Relaxed structures from a DFT study of CH2CHCH adsorbed on Al/Rh-terminated RhAl(110) precovered with 5.9 AlCl per nm²

They can include metastable forms and reference structures, such as a clean host or a free molecule. Learned potentials proposed many of the starting structures, and made any amorphous part.

A slab (Al38C3Cl6H4Rh32), relaxed in rev-vdW-DF2 with the first 32 atoms held:
83
Lattice="10.3569 0 0 -3.4523 9.7646 0 0 0 22.5" pbc="T T F"
Rh 0.863 1.221 6
Al 3.452 1.221 6
Rh 6.042 1.221 6
Al 8.631 1.221 6
Al 0 3.662 6
Rh 2.589 3.662 6
Al 5.178 3.662 6
Rh 7.768 3.662 6
Rh -0.863 6.103 6
Al 1.726 6.103 6
Rh 4.315 6.103 6
Al 6.905 6.103 6
Al -1.726 8.544 6
Rh 0.863 8.544 6
Al 3.452 8.544 6
Rh 6.042 8.544 6
Al 0 0 8.114
Rh 2.589 0 8.114
Al 5.178 0 8.114
Rh 7.768 0 8.114
Rh -0.863 2.441 8.114
Al 1.726 2.441 8.114
Rh 4.315 2.441 8.114
Al 6.905 2.441 8.114
Al -1.726 4.882 8.114
Rh 0.863 4.882 8.114
Al 3.452 4.882 8.114
Rh 6.042 4.882 8.114
Rh -2.589 7.324 8.114
Al 0 7.324 8.114
Rh 2.589 7.324 8.114
Al 5.179 7.324 8.114
Rh 0.871 1.217 10.211
Al 3.461 1.228 10.216
Rh 6.076 1.209 10.22
Al 8.631 1.21 10.242
Al -0.001 3.66 10.248
Rh 2.576 3.673 10.221
Al 5.196 3.69 10.218
Rh -0.853 6.073 10.217
Al 1.708 6.097 10.231
Rh 4.292 6.12 10.241
Al 6.887 6.091 10.241
Al 3.449 8.546 10.248
Al -1.725 8.551 10.212
Rh 0.853 8.551 10.204
Rh 6.004 8.555 10.219
Rh 7.784 3.652 10.257
Al 5.144 0.006 12.248
Al 1.752 2.412 12.272
Al 6.916 2.438 12.341
Rh 4.353 2.507 12.28
Al 3.429 4.914 12.312
Al -0.029 7.348 12.254
Rh -2.559 7.381 12.274
Al -3.424 9.757 12.258
Rh -0.843 2.399 12.447
Rh 6.027 4.915 12.428
Al 8.583 4.923 12.393
Rh 2.523 7.322 12.432
Al 5.212 7.319 12.375
Rh 2.623 0.043 12.482
Rh 0.837 4.857 12.493
Rh 4.285 9.739 12.53
Al -1.792 8.439 14.309
Al 8.878 1.009 14.439
Al 3.577 1.363 14.429
C 5.034 2.716 14.393
Al 0.224 3.453 14.445
Al 1.414 6.231 14.437
Al 3.144 8.636 14.446
C 5.043 4.147 14.492
H 6.031 2.297 14.643
H 4.076 4.644 14.671
C 6.21 4.94 14.663
H 7.123 4.432 14.987
H 6.096 5.952 15.057
Cl 5.081 0.003 15.832
Cl 1.996 2.514 15.772
Cl -0.488 7.144 15.759
Cl 6.976 9.317 15.774
Cl 8.995 2.653 16.111
Cl 3.004 6.794 16.064

A slab (Al38C3Cl6H4Rh32), relaxed in rev-vdW-DF2 with the first 32 atoms held:
83
Lattice="10.3569 0 0 -3.4523 9.7646 0 0 0 22.5" pbc="T T F"
Rh 0.863 1.221 6
Al 3.452 1.221 6
Rh 6.042 1.221 6
Al 8.631 1.221 6
Al 0 3.662 6
Rh 2.589 3.662 6
Al 5.178 3.662 6
Rh 7.768 3.662 6
Rh -0.863 6.103 6
Al 1.726 6.103 6
Rh 4.315 6.103 6
Al 6.905 6.103 6
Al -1.726 8.544 6
Rh 0.863 8.544 6
Al 3.452 8.544 6
Rh 6.042 8.544 6
Al 0 0 8.114
Rh 2.589 0 8.114
Al 5.178 0 8.114
Rh 7.768 0 8.114
Rh -0.863 2.441 8.114
Al 1.726 2.441 8.114
Rh 4.315 2.441 8.114
Al 6.905 2.441 8.114
Al -1.726 4.882 8.114
Rh 0.863 4.882 8.114
Al 3.452 4.882 8.114
Rh 6.042 4.882 8.114
Rh -2.589 7.324 8.114
Al 0 7.324 8.114
Rh 2.589 7.324 8.114
Al 5.179 7.324 8.114
Rh 0.871 1.215 10.194
Al 3.459 1.226 10.225
Al 8.617 1.206 10.244
Al -0.003 3.661 10.203
Rh 2.576 3.663 10.218
Al 5.179 3.656 10.232
Rh 7.733 3.682 10.199
Rh -0.871 6.115 10.226
Al 1.723 6.095 10.195
Rh 4.352 6.085 10.208
Al 6.897 6.11 10.232
Rh 6.058 8.534 10.246
Al -1.728 8.552 10.222
Rh 0.86 8.562 10.225
Rh 6.032 1.206 10.273
Al 3.471 8.564 10.264
Rh 2.566 7.229 12.249
Al 10.312 0.087 12.347
Al 6.959 2.441 12.329
Rh -0.836 2.509 12.265
Al 3.444 4.88 12.285
Al 8.631 4.875 12.274
Al 0.004 7.332 12.301
Rh 2.561 0.029 12.361
Rh 7.808 0.004 12.439
Al 1.711 2.439 12.363
Rh 4.276 2.49 12.384
Rh 0.844 4.874 12.419
Al 5.122 7.345 12.388
Rh 6.057 4.908 12.481
Rh -2.591 7.328 12.455
Al 1.772 9.635 12.509
Al 1.802 6.161 14.249
Al 5.071 3.67 14.326
Al -1.739 8.621 14.287
Al 3.774 0.992 14.39
Al -0.165 3.579 14.353
C 6.829 0.604 14.533
Al 7.075 6.006 14.468
C 5.468 0.087 14.616
H 6.978 1.697 14.623
C 4.551 9.599 14.682
H 8.919 0.344 14.994
H 4.45 8.574 15.041
H 1.992 8.881 15.136
Cl 8.655 4.718 15.704
Cl 0.97 2.617 15.919
Cl 6.324 7.04 16.203
Cl -0.928 9.233 16.21
Cl 1.896 6.335 16.346
Cl 4.956 3.608 16.439

A slab (Al38C3Cl6H4Rh32), relaxed in rev-vdW-DF2 with the first 32 atoms held:
83
Lattice="10.3569 0 0 -3.4523 9.7646 0 0 0 22.5" pbc="T T F"
Rh 0.863 1.221 6
Al 3.452 1.221 6
Rh 6.042 1.221 6
Al 8.631 1.221 6
Al 0 3.662 6
Rh 2.589 3.662 6
Al 5.178 3.662 6
Rh 7.768 3.662 6
Rh -0.863 6.103 6
Al 1.726 6.103 6
Rh 4.315 6.103 6
Al 6.905 6.103 6
Al -1.726 8.544 6
Rh 0.863 8.544 6
Al 3.452 8.544 6
Rh 6.042 8.544 6
Al 0 0 8.114
Rh 2.589 0 8.114
Al 5.178 0 8.114
Rh 7.768 0 8.114
Rh -0.863 2.441 8.114
Al 1.726 2.441 8.114
Rh 4.315 2.441 8.114
Al 6.905 2.441 8.114
Al -1.726 4.882 8.114
Rh 0.863 4.882 8.114
Al 3.452 4.882 8.114
Rh 6.042 4.882 8.114
Rh -2.589 7.324 8.114
Al 0 7.324 8.114
Rh 2.589 7.324 8.114
Al 5.179 7.324 8.114
Rh 0.855 1.222 10.225
Al 3.459 1.227 10.217
Rh 6.082 1.206 10.222
Al -0.007 3.658 10.244
Rh 2.588 3.662 10.202
Al 5.198 3.684 10.22
Rh -0.862 6.083 10.202
Al 1.712 6.1 10.207
Rh 4.299 6.119 10.238
Al 6.886 6.094 10.241
Al -1.729 8.555 10.215
Rh 0.85 8.553 10.201
Rh 6 8.562 10.224
Al 8.633 1.22 10.266
Rh 7.785 3.65 10.268
Al 3.449 8.543 10.253
Al 5.144 0.004 12.247
Al 1.756 2.416 12.269
Rh 4.348 2.503 12.279
Al 3.435 4.91 12.304
Al -0.029 7.345 12.264
Rh -2.563 7.38 12.266
Al -3.439 9.763 12.291
Al 6.91 2.427 12.358
Rh 0.863 4.877 12.361
Rh 6.022 4.912 12.433
Al 8.584 4.935 12.396
Rh 2.513 7.308 12.419
Al 5.213 7.32 12.384
Rh 2.614 0.035 12.477
Rh -0.844 2.444 12.539
Rh 4.294 9.734 12.55
Al -1.792 8.427 14.316
Al 3.573 1.35 14.436
C 5.033 2.705 14.383
Al 0.369 3.592 14.434
Al 3.112 8.591 14.428
Al 8.832 1.059 14.497
C 5.063 4.137 14.494
Al 1.37 6.142 14.465
H 6.02 2.274 14.647
H 4.107 4.65 14.684
C 6.248 4.903 14.668
H 7.152 4.37 14.977
H 6.158 5.914 15.072
Cl -0.493 7.131 15.74
Cl 1.987 2.434 15.793
Cl 7.008 9.227 15.762
Cl 1.609 9.741 15.8
Cl 3.044 6.824 16.024
Cl 8.268 1.934 16.388

A slab (Al38C3Cl6H4Rh32), relaxed in rev-vdW-DF2 with the first 32 atoms held:
83
Lattice="10.3569 0 0 -3.4523 9.7646 0 0 0 22.5" pbc="T T F"
Rh 0.863 1.221 6
Al 3.452 1.221 6
Rh 6.042 1.221 6
Al 8.631 1.221 6
Al 0 3.662 6
Rh 2.589 3.662 6
Al 5.178 3.662 6
Rh 7.768 3.662 6
Rh -0.863 6.103 6
Al 1.726 6.103 6
Rh 4.315 6.103 6
Al 6.905 6.103 6
Al -1.726 8.544 6
Rh 0.863 8.544 6
Al 3.452 8.544 6
Rh 6.042 8.544 6
Al 0 0 8.114
Rh 2.589 0 8.114
Al 5.178 0 8.114
Rh 7.768 0 8.114
Rh -0.863 2.441 8.114
Al 1.726 2.441 8.114
Rh 4.315 2.441 8.114
Al 6.905 2.441 8.114
Al -1.726 4.882 8.114
Rh 0.863 4.882 8.114
Al 3.452 4.882 8.114
Rh 6.042 4.882 8.114
Rh -2.589 7.324 8.114
Al 0 7.324 8.114
Rh 2.589 7.324 8.114
Al 5.179 7.324 8.114
Rh 0.88 1.188 10.196
Al 3.448 1.213 10.208
Al 8.617 1.186 10.235
Al -0.005 3.668 10.173
Rh 2.583 3.678 10.195
Al 5.183 3.658 10.204
Rh 7.741 3.672 10.185
Rh -0.87 6.125 10.233
Al 1.729 6.117 10.202
Rh 4.351 6.092 10.218
Al 6.906 6.108 10.228
Al -1.73 8.542 10.249
Rh 6.036 1.196 10.294
Rh 6.049 8.531 10.282
Rh 0.854 8.58 10.273
Al 3.462 8.563 10.277
Rh -0.835 2.497 12.229
Al 1.686 2.469 12.221
Al 6.988 2.434 12.286
Rh 4.252 2.475 12.341
Al -1.718 4.868 12.254
Al 3.447 4.882 12.285
Rh 2.57 7.228 12.294
Al 0 7.328 12.315
Al -0.009 0.064 12.369
Rh 6.072 4.849 12.433
Rh 0.837 4.874 12.386
Al 5.142 7.293 12.371
Rh 2.542 0.031 12.479
Al 5.104 0.021 12.53
Rh 7.757 7.287 12.52
Rh 4.42 9.758 12.549
Al 1.771 6.071 14.248
C 2.702 9.503 14.18
Al -0.095 3.543 14.275
Al 5.172 3.587 14.258
Al 3.237 1.462 14.367
Al -1.658 8.514 14.378
C 7.293 0.536 14.535
Al 7.06 5.902 14.461
H 7.209 1.622 14.691
H 2.73 8.512 14.657
C 5.108 9.678 14.721
H 5.126 8.636 15.049
H 9.41 0.52 15.05
Cl 1.333 2.433 15.723
Cl -1.57 4.508 15.738
Cl 4.636 2.409 16.134
Cl 1.93 6.218 16.349
Cl 5.888 6.208 16.253
Cl -1.419 8.542 16.491

A slab (Al38C3Cl6H4Rh32), relaxed in rev-vdW-DF2 with the first 32 atoms held:
83
Lattice="10.3569 0 0 -3.4523 9.7646 0 0 0 22.5" pbc="T T F"
Rh 0.863 1.221 6
Al 3.452 1.221 6
Rh 6.042 1.221 6
Al 8.631 1.221 6
Al 0 3.662 6
Rh 2.589 3.662 6
Al 5.178 3.662 6
Rh 7.768 3.662 6
Rh -0.863 6.103 6
Al 1.726 6.103 6
Rh 4.315 6.103 6
Al 6.905 6.103 6
Al -1.726 8.544 6
Rh 0.863 8.544 6
Al 3.452 8.544 6
Rh 6.042 8.544 6
Al 0 0 8.114
Rh 2.589 0 8.114
Al 5.178 0 8.114
Rh 7.768 0 8.114
Rh -0.863 2.441 8.114
Al 1.726 2.441 8.114
Rh 4.315 2.441 8.114
Al 6.905 2.441 8.114
Al -1.726 4.882 8.114
Rh 0.863 4.882 8.114
Al 3.452 4.882 8.114
Rh 6.042 4.882 8.114
Rh -2.589 7.324 8.114
Al 0 7.324 8.114
Rh 2.589 7.324 8.114
Al 5.179 7.324 8.114
Rh 0.879 1.227 10.218
Al 3.467 1.232 10.225
Rh 6.073 1.205 10.236
Al 8.632 1.215 10.221
Al -0.01 3.661 10.226
Rh 2.568 3.675 10.23
Al 5.188 3.685 10.224
Rh -0.864 6.083 10.193
Al 1.714 6.104 10.224
Al 6.881 6.09 10.241
Rh 0.88 8.544 10.235
Al -1.72 8.555 10.201
Rh 6 8.555 10.214
Rh 7.78 3.651 10.254
Rh 4.29 6.119 10.258
Al 3.451 8.539 10.253
Al -0.052 7.336 12.231
Al -3.414 9.755 12.225
Al 1.741 2.436 12.319
Al 6.901 2.439 12.337
Rh 4.327 2.509 12.298
Al 3.415 4.887 12.325
Rh -2.564 7.391 12.264
Al 1.708 9.761 12.305
Rh -0.845 2.405 12.425
Rh 0.779 4.892 12.424
Rh 6.017 4.894 12.431
Al 8.558 4.953 12.374
Al 5.24 7.311 12.378
Rh 2.64 0.043 12.476
Rh 7.751 0.002 12.498
Rh 2.564 7.272 12.536
Al -1.814 8.467 14.295
Al 8.965 1.005 14.395
Al 3.503 1.357 14.421
C 5.115 2.528 14.39
Al 0.053 3.606 14.378
Al 1.332 6.255 14.413
Al 3.38 8.575 14.389
H 6.114 2.085 14.583
C 5.12 3.962 14.553
C 6.278 4.776 14.666
H 4.156 4.448 14.769
H 7.214 4.281 14.937
H 6.163 5.777 15.09
Cl 6.836 9.21 15.721
Cl -0.382 7.417 15.777
Cl 9.097 2.6 16.117
Cl 1.453 4.704 16.092
Cl 2.544 1.47 16.343
Cl 3.181 8.741 16.51

A slab (Al38Cl6Rh32), relaxed in rev-vdW-DF2 with the first 32 atoms held:
76
Lattice="10.3569 0 0 -3.4523 9.7646 0 0 0 22.5" pbc="T T F"
Rh 0.863 1.221 6
Al 3.452 1.221 6
Rh 6.042 1.221 6
Al 8.631 1.221 6
Al 0 3.662 6
Rh 2.589 3.662 6
Al 5.178 3.662 6
Rh 7.768 3.662 6
Rh -0.863 6.103 6
Al 1.726 6.103 6
Rh 4.315 6.103 6
Al 6.905 6.103 6
Al -1.726 8.544 6
Rh 0.863 8.544 6
Al 3.452 8.544 6
Rh 6.042 8.544 6
Al 0 0 8.114
Rh 2.589 0 8.114
Al 5.178 0 8.114
Rh 7.768 0 8.114
Rh -0.863 2.441 8.114
Al 1.726 2.441 8.114
Rh 4.315 2.441 8.114
Al 6.905 2.441 8.114
Al -1.726 4.882 8.114
Rh 0.863 4.882 8.114
Al 3.452 4.882 8.114
Rh 6.042 4.882 8.114
Rh -2.589 7.324 8.114
Al 0 7.324 8.114
Rh 2.589 7.324 8.114
Al 5.179 7.324 8.114
Rh 0.883 1.186 10.216
Al 3.448 1.216 10.232
Rh 5.994 1.248 10.232
Al 8.614 1.189 10.23
Al -0.004 3.659 10.202
Rh 2.585 3.679 10.204
Al 5.181 3.657 10.218
Rh 7.752 3.655 10.19
Rh -0.87 6.124 10.228
Al 1.73 6.122 10.22
Rh 4.344 6.095 10.23
Al 6.904 6.104 10.232
Rh 6.089 8.506 10.244
Rh 0.837 8.573 10.245
Al 3.468 8.568 10.234
Al -1.732 8.547 10.263
Al 1.694 2.468 12.227
Al -1.707 4.847 12.226
Rh -0.828 2.474 12.281
Al 3.453 4.901 12.306
Al -0.004 7.336 12.321
Rh 2.572 7.301 12.304
Rh 4.308 9.761 12.261
Al 10.274 0.058 12.413
Al 6.994 2.379 12.406
Rh 4.266 2.471 12.412
Rh 6.081 4.822 12.398
Rh 0.857 4.903 12.414
Al 5.108 7.357 12.441
Al 1.792 9.735 12.447
Rh 2.597 0.016 12.53
Rh 7.725 7.3 12.541
Al -0.075 3.553 14.291
Al 1.806 6.233 14.27
Al 3.199 1.481 14.409
Al 5.178 3.641 14.357
Al 7.123 5.809 14.404
Al -1.756 8.546 14.407
Cl 1.429 2.517 15.76
Cl -1.563 4.609 15.754
Cl 5.53 5.322 16.038
Cl 4.764 1.993 16.062
Cl 1.78 6.295 16.385
Cl -1.752 8.507 16.535
